Computed values

Task: estimate the HSE06 with spin-orbit coupling result for rhombohedral SnCs<sub>2</sub>SbF (R3m).
Answer: HSE06 k-linear spin-splitting coefficient at the CBM 0.09 eV Å, overall single-axis fraction of the CBM spin texture (HSE06) 50 %, HSE06 lowest direct band gap minus fundamental band gap, both including spin–orbit coupling 0.01 eV, HSE06 overall share of valence-band-edge spins along a single axis 50 %, valley splitting at the valence band maximum (HSE06) 0.000 meV and relative weight of the Rashba component in the HSE06 conduction-band-edge spin texture 100 %